{"compound": "diamond cubic Si", "space_group": "Fd-3m", "system": "S on Si's site next to interstitial O, in its lowest form at each charge", "method": "DD-r2SCAN", "lowest principal value of the elastic dipole (positive if it expands the crystal) (charge 0) [eV]": -7.4, "middle principal value of the elastic dipole (positive if it expands the crystal) (charge 0) [eV]": 2.1, "highest principal value of the elastic dipole (positive if it expands the crystal) (charge 0) [eV]": 13.3}
{"compound": "bixbyite scandium oxide", "system": "nitrogen-on-oxygen substitution neighboring a nitrogen-on-oxygen substitution (N_O–N_O), most stable configuration of each charge state", "method": "r2SCAN", "remark": "the supercell may bias an open shell's anisotropy; not checked against measurements", "lowest principal value of the elastic dipole (positive if it expands the crystal) (charge +1, Fermi level at the valence band top) [eV]": -3.7, "middle principal value of the elastic dipole (positive if it expands the crystal) (charge +1, Fermi level at the valence band top) [eV]": 3.0, "highest principal value of the elastic dipole (positive if it expands the crystal) (charge +1, Fermi level at the valence band top) [eV]": 11.3}
{"compound": "ZrSiO4", "space_group": "I41/amd", "system": "interstitial Al, in the lowest form on its migration path", "method": "PBEsol", "remark": "not checked against measurements", "lowest principal value of the elastic dipole (positive if it expands the crystal) (charge +3, Fermi level at the valence band top) [eV]": 6.5, "middle principal value of the elastic dipole (positive if it expands the crystal) (charge +3, Fermi level at the valence band top) [eV]": 11.1, "highest principal value of the elastic dipole (positive if it expands the crystal) (charge +3, Fermi level at the valence band top) [eV]": 17.4}
{"compound": "3C-silicon carbide", "space_group": "F-43m", "system": "platinum interstitial defect (Pt_i), ground-state configuration along the migration path", "method": "PBEsol", "remark": "a rival form or path lies close; not checked against measurements", "lowest principal value of the elastic dipole (positive if it expands the crystal) (charge +2, Fermi level at the valence band top) [eV]": 25.5, "middle principal value of the elastic dipole (positive if it expands the crystal) (charge +2, Fermi level at the valence band top) [eV]": 26.7, "highest principal value of the elastic dipole (positive if it expands the crystal) (charge +2, Fermi level at the valence band top) [eV]": 43.6}
{"compound": "zinc-blende Si0.5Ge0.5", "space_group": "F-43m", "system": "niobium-on-silicon substitution (Nb_Si), atomically ordered alloy, global-minimum geometry for each charge state q", "method": "HSE06", "remark": "not checked against measurements", "lowest principal value of the elastic dipole (positive if it expands the crystal) (charge 0) [eV]": 4.9, "middle principal value of the elastic dipole (positive if it expands the crystal) (charge 0) [eV]": 4.9, "highest principal value of the elastic dipole (positive if it expands the crystal) (charge 0) [eV]": 7.6}
{"compound": "silver", "system": "platinum–vacancy pair (Pt_Ag–Vac_Ag), ground-state configuration along the migration path", "method": "PBEsol", "remark": "a rival form or path lies close; this method missed its lab check", "lowest principal value of the elastic dipole (positive if it expands the crystal) [eV]": -5.8, "middle principal value of the elastic dipole (positive if it expands the crystal) [eV]": -5.6, "highest principal value of the elastic dipole (positive if it expands the crystal) [eV]": -5.6}
{"compound": "rutile tin dioxide", "system": "aluminum-on-tin substitution neighboring a niobium-on-tin substitution (Al_Sn–Nb_Sn), most stable configuration of each charge state", "method": "HSE06", "remark": "not checked against measurements", "lowest principal value of the elastic dipole (positive if it expands the crystal) (charge 0) [eV]": -18.5, "middle principal value of the elastic dipole (positive if it expands the crystal) (charge 0) [eV]": -14.0, "highest principal value of the elastic dipole (positive if it expands the crystal) (charge 0) [eV]": -9.2}
{"compound": "orthorhombic disilicon dinitride oxide", "space_group": "Cmc21", "system": "oxygen–silicon divacancy (Vac_O–Vac_Si), most stable configuration of each charge state", "method": "DD-r2SCAN", "remark": "not checked against measurements", "lowest principal value of the elastic dipole (positive if it expands the crystal) (charge -2, Fermi level at the valence band top) [eV]": 4.4, "middle principal value of the elastic dipole (positive if it expands the crystal) (charge -2, Fermi level at the valence band top) [eV]": 11.4, "highest principal value of the elastic dipole (positive if it expands the crystal) (charge -2, Fermi level at the valence band top) [eV]": 12.8}
{"compound": "gallium antimonide", "system": "gallium-on-antimony antisite neighboring a gallium-on-antimony antisite (Ga_Sb–Ga_Sb), most stable configuration of each charge state", "method": "r2SCAN", "remark": "not checked against measurements", "lowest principal value of the elastic dipole (positive if it expands the crystal) (charge -2, Fermi level at the valence band top) [eV]": -15.2, "middle principal value of the elastic dipole (positive if it expands the crystal) (charge -2, Fermi level at the valence band top) [eV]": -2.6, "highest principal value of the elastic dipole (positive if it expands the crystal) (charge -2, Fermi level at the valence band top) [eV]": -1.4}
{"compound": "zinc-blende boron nitride", "system": "carbon-on-nitrogen substitution neighboring a magnesium-on-boron substitution (C_N–Mg_B), most stable configuration of each charge state", "method": "r2SCAN", "remark": "not checked against measurements", "lowest principal value of the elastic dipole (positive if it expands the crystal) (charge +1, Fermi level at the valence band top) [eV]": 16.7, "middle principal value of the elastic dipole (positive if it expands the crystal) (charge +1, Fermi level at the valence band top) [eV]": 27.7, "highest principal value of the elastic dipole (positive if it expands the crystal) (charge +1, Fermi level at the valence band top) [eV]": 42.0}
{"compound": "hexagonal La2O3", "space_group": "P-3m1", "system": "Si on La's site next to Si on La's site, in its lowest form at each charge", "method": "r2SCAN", "remark": "not checked against measurements", "lowest principal value of the elastic dipole (positive if it expands the crystal) (charge 0) [eV]": -17.2, "middle principal value of the elastic dipole (positive if it expands the crystal) (charge 0) [eV]": -13.8, "highest principal value of the elastic dipole (positive if it expands the crystal) (charge 0) [eV]": 0.4}
{"compound": "diamond-cubic Ge", "space_group": "Fd-3m", "system": "vacancy of Ge next to interstitial H, in its lowest form at each charge", "method": "HSE06", "lowest principal value of the elastic dipole (positive if it expands the crystal) (charge -2, Fermi level at the valence band top) [eV]": -10.2, "middle principal value of the elastic dipole (positive if it expands the crystal) (charge -2, Fermi level at the valence band top) [eV]": -1.9, "highest principal value of the elastic dipole (positive if it expands the crystal) (charge -2, Fermi level at the valence band top) [eV]": -0.6}
{"compound": "β-silicon nitride", "system": "carbon-on-silicon substitution neighboring a carbon-on-silicon substitution (C_Si–C_Si), most stable configuration of each charge state", "method": "DD-r2SCAN", "remark": "the pair may not be bound; not checked against measurements", "lowest principal value of the elastic dipole (positive if it expands the crystal) (charge 0) [eV]": -24.7, "middle principal value of the elastic dipole (positive if it expands the crystal) (charge 0) [eV]": -16.8, "highest principal value of the elastic dipole (positive if it expands the crystal) (charge 0) [eV]": -8.1}
{"compound": "MgO", "space_group": "Fm-3m", "system": "Al on Mg's site next to F on O's site, in its lowest form at each charge", "method": "DD-r2SCAN", "remark": "the pair may not be bound; not checked against measurements", "lowest principal value of the elastic dipole (positive if it expands the crystal) (charge +2, Fermi level at the valence band top) [eV]": 0.1, "middle principal value of the elastic dipole (positive if it expands the crystal) (charge +2, Fermi level at the valence band top) [eV]": 0.1, "highest principal value of the elastic dipole (positive if it expands the crystal) (charge +2, Fermi level at the valence band top) [eV]": 2.2}
{"compound": "β-Ga2O3", "space_group": "C2/m", "system": "Be on Ga's site next to C on O's site, in its lowest form at each charge", "method": "r2SCAN", "remark": "not checked against measurements", "lowest principal value of the elastic dipole (positive if it expands the crystal) (charge +3, Fermi level at the valence band top) [eV]": -4.0, "middle principal value of the elastic dipole (positive if it expands the crystal) (charge +3, Fermi level at the valence band top) [eV]": 4.7, "highest principal value of the elastic dipole (positive if it expands the crystal) (charge +3, Fermi level at the valence band top) [eV]": 20.9}
{"compound": "monoclinic zirconia", "system": "fluorine-on-oxygen substitution neighboring an oxygen vacancy defect (F_O–Vac_O), ground-state configuration along the migration path", "method": "HSE06", "remark": "a rival form or path lies close; not checked against measurements", "lowest principal value of the elastic dipole (positive if it expands the crystal) (charge +1, Fermi level at the valence band top) [eV]": -3.1, "middle principal value of the elastic dipole (positive if it expands the crystal) (charge +1, Fermi level at the valence band top) [eV]": 0.3, "highest principal value of the elastic dipole (positive if it expands the crystal) (charge +1, Fermi level at the valence band top) [eV]": 2.0}
{"compound": "theta-alumina", "system": "magnesium-on-aluminum substitution neighboring a magnesium-on-aluminum substitution (Mg_Al–Mg_Al), most stable configuration of each charge state", "method": "HSE06", "remark": "the supercell may bias an open shell's anisotropy; not checked against measurements", "lowest principal value of the elastic dipole (positive if it expands the crystal) (charge 0) [eV]": 11.4, "middle principal value of the elastic dipole (positive if it expands the crystal) (charge 0) [eV]": 15.6, "highest principal value of the elastic dipole (positive if it expands the crystal) (charge 0) [eV]": 20.3}
{"compound": "cubic calcium fluoride", "space_group": "Fm-3m", "system": "oxygen-on-fluorine substitution neighboring a fluorine vacancy defect (O_F–Vac_F), most stable configuration of each charge state", "method": "HSE06", "remark": "the supercell may bias an open shell's anisotropy; not checked against measurements", "lowest principal value of the elastic dipole (positive if it expands the crystal) (charge -1, Fermi level at the valence band top) [eV]": 2.9, "middle principal value of the elastic dipole (positive if it expands the crystal) (charge -1, Fermi level at the valence band top) [eV]": 3.5, "highest principal value of the elastic dipole (positive if it expands the crystal) (charge -1, Fermi level at the valence band top) [eV]": 3.7}
{"compound": "α-quartz silica", "system": "carbon-on-oxygen substitution neighboring a magnesium-on-silicon substitution (C_O–Mg_Si), most stable configuration of each charge state", "method": "HSE06", "remark": "the spin is unsure; the supercell may bias an open shell's anisotropy; not checked against measurements", "lowest principal value of the elastic dipole (positive if it expands the crystal) (charge 0) [eV]": -18.6, "middle principal value of the elastic dipole (positive if it expands the crystal) (charge 0) [eV]": 1.2, "highest principal value of the elastic dipole (positive if it expands the crystal) (charge 0) [eV]": 11.6}
{"compound": "tetragonal germanium dioxide", "system": "mercury-on-germanium substitution (Hg_Ge), most stable configuration of each charge state", "method": "r2SCAN", "remark": "not checked against measurements", "lowest principal value of the elastic dipole (positive if it expands the crystal) (charge -2, Fermi level at the valence band top) [eV]": 20.3, "middle principal value of the elastic dipole (positive if it expands the crystal) (charge -2, Fermi level at the valence band top) [eV]": 35.7, "highest principal value of the elastic dipole (positive if it expands the crystal) (charge -2, Fermi level at the valence band top) [eV]": 37.2}
{"compound": "indium phosphide", "system": "nitrogen-on-phosphorus substitution neighboring a phosphorus vacancy defect (N_P–Vac_P), ground-state configuration along the migration path", "method": "HSE06", "remark": "a rival form or path lies close; the same calculation in r2SCAN missed its lab check", "lowest principal value of the elastic dipole (positive if it expands the crystal) (charge -1, Fermi level at the valence band top) [eV]": -25.1, "middle principal value of the elastic dipole (positive if it expands the crystal) (charge -1, Fermi level at the valence band top) [eV]": -24.1, "highest principal value of the elastic dipole (positive if it expands the crystal) (charge -1, Fermi level at the valence band top) [eV]": -12.9}
{"compound": "aluminum nitride", "system": "calcium-on-aluminum substitution neighboring a lithium-on-aluminum substitution (Ca_Al–Li_Al), most stable configuration of each charge state", "method": "r2SCAN", "remark": "not checked against measurements", "lowest principal value of the elastic dipole (positive if it expands the crystal) (charge 0) [eV]": 7.9, "middle principal value of the elastic dipole (positive if it expands the crystal) (charge 0) [eV]": 19.1, "highest principal value of the elastic dipole (positive if it expands the crystal) (charge 0) [eV]": 27.1}
{"compound": "cubic zinc sulfide", "system": "silver-on-zinc substitution neighboring an aluminum-on-zinc substitution (Ag_Zn–Al_Zn), most stable configuration of each charge state", "method": "HSE06", "remark": "not checked against measurements", "lowest principal value of the elastic dipole (positive if it expands the crystal) (charge 0) [eV]": 3.2, "middle principal value of the elastic dipole (positive if it expands the crystal) (charge 0) [eV]": 3.4, "highest principal value of the elastic dipole (positive if it expands the crystal) (charge 0) [eV]": 3.6}
{"compound": "gallium arsenide", "system": "oxygen-on-arsenic substitution neighboring a tin-on-gallium substitution (O_As–Sn_Ga), most stable configuration of each charge state", "method": "HSE06", "lowest principal value of the elastic dipole (positive if it expands the crystal) (charge 0) [eV]": -10.3, "middle principal value of the elastic dipole (positive if it expands the crystal) (charge 0) [eV]": -10.3, "highest principal value of the elastic dipole (positive if it expands the crystal) (charge 0) [eV]": 5.0}
{"compound": "cubic Y2O3", "space_group": "Ia-3", "system": "interstitial Fe, in the lowest form on its migration path", "method": "r2SCAN", "remark": "a rival form or path lies close; the supercell may bias an open shell's anisotropy; not checked against measurements", "lowest principal value of the elastic dipole (positive if it expands the crystal) (charge 0) [eV]": 4.8, "middle principal value of the elastic dipole (positive if it expands the crystal) (charge 0) [eV]": 4.8, "highest principal value of the elastic dipole (positive if it expands the crystal) (charge 0) [eV]": 7.2}
{"compound": "monoclinic hafnium oxide", "space_group": "P21/c", "system": "sulfur-on-oxygen substitution neighboring a titanium-on-hafnium substitution (S_O–Ti_Hf), most stable configuration of each charge state", "method": "HSE06", "remark": "the supercell may bias an open shell's anisotropy; not checked against measurements", "lowest principal value of the elastic dipole (positive if it expands the crystal) (charge -2, Fermi level at the valence band top) [eV]": -3.1, "middle principal value of the elastic dipole (positive if it expands the crystal) (charge -2, Fermi level at the valence band top) [eV]": 11.3, "highest principal value of the elastic dipole (positive if it expands the crystal) (charge -2, Fermi level at the valence band top) [eV]": 21.4}
{"compound": "rock-salt TaC", "space_group": "Fm-3m", "system": "Cu on Ta's site next to a vacancy of Ta, in the lowest form on its migration path", "method": "RPBE", "remark": "a rival form or path lies close; not checked against measurements", "lowest principal value of the elastic dipole (positive if it expands the crystal) [eV]": -7.9, "middle principal value of the elastic dipole (positive if it expands the crystal) [eV]": -4.6, "highest principal value of the elastic dipole (positive if it expands the crystal) [eV]": -4.3}
{"compound": "gallium nitride", "system": "iridium-on-gallium substitution (Ir_Ga), most stable configuration of each charge state", "method": "HSE06", "remark": "not checked against measurements", "lowest principal value of the elastic dipole (positive if it expands the crystal) (charge 0) [eV]": 1.1, "middle principal value of the elastic dipole (positive if it expands the crystal) (charge 0) [eV]": 7.1, "highest principal value of the elastic dipole (positive if it expands the crystal) (charge 0) [eV]": 9.1}
{"compound": "ordered Hf0.5Zr0.5O2", "space_group": "Pc", "system": "gallium-on-hafnium substitution neighboring a tungsten-on-hafnium substitution (Ga_Hf–W_Hf), atomically ordered alloy, global-minimum geometry for each charge state q", "method": "HSE06", "remark": "not checked against measurements", "lowest principal value of the elastic dipole (positive if it expands the crystal) (charge +1, Fermi level at the valence band top) [eV]": -13.4, "middle principal value of the elastic dipole (positive if it expands the crystal) (charge +1, Fermi level at the valence band top) [eV]": -11.4, "highest principal value of the elastic dipole (positive if it expands the crystal) (charge +1, Fermi level at the valence band top) [eV]": 1.2}
{"compound": "rhombohedral LaAlO3", "space_group": "R-3c", "system": "F on O's site next to Mg on Al's site, in its lowest form at each charge", "method": "HSEsol", "remark": "rough, as the host's stress is far from linear; not checked against measurements", "lowest principal value of the elastic dipole (positive if it expands the crystal) (charge 0) [eV]": 7.0, "middle principal value of the elastic dipole (positive if it expands the crystal) (charge 0) [eV]": 8.9, "highest principal value of the elastic dipole (positive if it expands the crystal) (charge 0) [eV]": 9.6}
{"compound": "bixbyite In2O3", "space_group": "Ia-3", "system": "Mg on In's site next to a vacancy of In, in its lowest form at each charge", "method": "DD-r2SCAN", "remark": "the supercell may bias an open shell's anisotropy; not checked against measurements", "lowest principal value of the elastic dipole (positive if it expands the crystal) (charge -1, Fermi level at the valence band top) [eV]": -8.5, "middle principal value of the elastic dipole (positive if it expands the crystal) (charge -1, Fermi level at the valence band top) [eV]": 0.1, "highest principal value of the elastic dipole (positive if it expands the crystal) (charge -1, Fermi level at the valence band top) [eV]": 2.1}